Within PET-OMat-S (machine-learned potential), W2PtGa5 [P4/mmm, no. 123] is found to have an elastic stiffness c44 of 35.67 GPa.
Within PBEsol, ZrMoN2 [P-6m2] (+0.5% biaxial strain in the (0001) plane) is found to have a volume of 10.9 Å^3/atom.